First-principles data

Y$_{2}$TiNbSi$_{2}$ (P$\bar{4}$m2) by r2SCAN+D3(BJ)-ATM -> net moment 0.12 μB/atom